Cl2LiNa (space group P4/mmm); rSCAN (remark: doubtful: it includes the strain energy of another functional's geometry); energy of mixing from NaCl and LiCl in the Fm-3m structure 35.75 meV/atom